Computed values

pristine Cu(111), reaction HfCp(OMe)3 → Hf(OMe)3* + C5H5* (HfCp(OMe)3 = (cyclopentadienyl)trimethoxohafnium) at a full inhibitor layer of aniline (bound by aniline → C6H6N* + ½ H2; 5.4 per nm²), less one molecule per cell,, 1.48 nm² supercell, gas pressure 10 Pa
functional: transition-state theory on r²SCAN+rVV10
remark: not checked against measurements; from a constrained structure, not a true saddle; the product can fall back, so it assumes a further step that takes 1 s; the top may be a constrained point on the way into the layer; with estimated vibrations
log10 of the net rate per site in s⁻¹ at 150 °C, ignoring competing reactions: -20.6
log10 of the net rate per site in s⁻¹ at 250 °C, ignoring competing reactions: -19.3
log10 of the net rate per site in s⁻¹ at 350 °C, ignoring competing reactions: -18.3

amorphous HfO<sub>2</sub> surface with an OH density of 6.7 nm⁻², reaction O-H* + ZrCl4 → O-ZrCl3* + HCl at a full inhibitor layer of aniline (bound by aniline + OH* → C6H6N* + H2O; 4.2 per nm²), less one molecule per cell,, 1.19 nm² supercell, gas pressure 10 Pa
functional: transition-state theory on HSE06-D3(BJ)//r²SCAN+rVV10
remark: not checked against measurements; one patch of a glass that a learned potential made; with estimated vibrations
log10 of the net rate per site in s⁻¹ at 150 °C, ignoring competing reactions: -2.3
log10 of the net rate per site in s⁻¹ at 250 °C, ignoring competing reactions: 0.6
log10 of the net rate per site in s⁻¹ at 350 °C, ignoring competing reactions: 2.6

methylated amorphous SiO2 (a model of SiOCH), with 2.8 Si-CH3 and 1.4 OH per nm², carrying the product of O-H* + Ru(dmpd)2 → O-Ru(dmpd)* + Hdmpd, H2 adsorbed, 1.45 nm² cell
functional: HSE06-D3(BJ)//r²SCAN+rVV10
remark: not checked against measurements; one patch of a glass that a learned potential made; the precursor's own reaction is doubtful; the slab may have a lower form
molecular ΔE<sub>ads</sub> (negative for binding): -0.54 eV

pristine Ru(0001), reaction Ru(tmm)(CO)3 → Ru(tmm)(CO)2* + CO* (Ru(tmm)(CO)3 = tricarbonyl(trimethylenemethane)ruthenium) at a full inhibitor layer of dichlorodimethylsilane (bound by SiMe2Cl2 → SiC2H5Cl2* + ½ H2; 2.5 per nm²), less one molecule per cell,, 1.57 nm² supercell, gas pressure 10 Pa
functional: transition-state theory on rev-vdW-DF2//r²SCAN+rVV10
remark: not checked against measurements; the inhibitors move aside, over an unknown barrier; with estimated vibrations
log10 of the net rate per site in s⁻¹ at 150 °C, ignoring competing reactions: 4.2
log10 of the net rate per site in s⁻¹ at 250 °C, ignoring competing reactions: 4.2
log10 of the net rate per site in s⁻¹ at 350 °C, ignoring competing reactions: 4.1

pristine W(110), reaction [C4H9S]* + HfCpCl3 → Cl* + [C4H9S]Hf(C5H5)Cl2 (HfCpCl3 = trichloro(cyclopentadienyl)hafnium) at a full inhibitor layer of butanethiol (bound by BuSH → C4H9S* + ½ H2; 6.1 per nm²), 1.48 nm² supercell, gas pressure 10 Pa
functional: transition-state theory on rev-vdW-DF2//r²SCAN+rVV10
remark: not checked against measurements; an inhibitor lifts off the surface, over an unknown barrier; from a constrained structure, not a true saddle; includes a rearrangement of the surface; the final products' energy is unknown; the top may be a constrained point on the way into the layer; with estimated vibrations
log10 of the net rate per site in s⁻¹ at 150 °C, ignoring competing reactions: -32.4
log10 of the net rate per site in s⁻¹ at 250 °C, ignoring competing reactions: -26.6
log10 of the net rate per site in s⁻¹ at 350 °C, ignoring competing reactions: -22.6

a-Al<sub>2</sub>O<sub>3</sub> (7.2 OH/nm²) bearing O-Mo(PhEt)(PhEt·H)* formed by O-H* + Mo(PhEt)2 → O-Mo(PhEt)(PhEt·H)*, H2 adsorbed, 2.22 nm² of surface per supercell
functional: transition-state theory on ωB97M-V//r²SCAN+rVV10
remark: not checked against measurements; one patch of a glass that a learned potential made; the slab has a lower form
log10 of the first-order rate constant for molecular desorption in s⁻¹ at 150 °C: 12.7
log10 of the first-order rate constant for molecular desorption in s⁻¹ at 250 °C: 12.6
log10 of the first-order rate constant for molecular desorption in s⁻¹ at 350 °C: 12.6
log10 of the first-order rate constant for molecular desorption in s⁻¹ at 450 °C: 12.5

clean (100)-oriented TiN surface, reaction [C4H9S]* + AlH3(NMe3) → H* + [C4H9S]AlH2(NMe3) (AlH3(NMe3) = trihydrido(trimethylamine)aluminium) at a full inhibitor layer of butanethiol (bound by BuSH → C4H9S* + ½ H2; 5.6 per nm²), 1.78 nm² of surface per supercell
functional: r²SCAN+rVV10
remark: not checked against measurements; other bonds change too; the reference layer relaxed to a lower form
energy change of reaction from isolated reactants to adsorbed products: 0.71 eV
overall energy change of reaction from isolated reactants to isolated products: 0.85 eV

pristine Mo(110), MoCl5 adsorbed on a full inhibitor layer of thiophene (bound by thiophene → C4H4S*; 2.6 per nm²), 1.54 nm² of surface per supercell
functional: optB88-vdW//r²SCAN+rVV10
remark: not checked against measurements
molecular ΔE<sub>ads</sub> (negative for binding): -2.24 eV

amorphous Si<sub>3</sub>N<sub>4</sub> bearing 4.3 fluorine atoms and 4.3 NH groups per square nanometer, tricarbonyl(2,3-dimethylbutadiene)ruthenium adsorbed, 1.16 nm² of surface per supercell
functional: transition-state theory on ωB97M-V//r²SCAN+rVV10
remark: not checked against measurements; one patch of a glass that a learned potential made; the slab has a lower form
Arrhenius E<sub>a</sub> for molecular desorption at 250 °C: 0.77 eV
log10 of the first-order rate constant for molecular desorption in s⁻¹ at 150 °C: 8.8
log10 of the first-order rate constant for molecular desorption in s⁻¹ at 250 °C: 10.5
log10 of the first-order rate constant for molecular desorption in s⁻¹ at 350 °C: 11.7
log10 of the first-order rate constant for molecular desorption in s⁻¹ at 450 °C: 12.5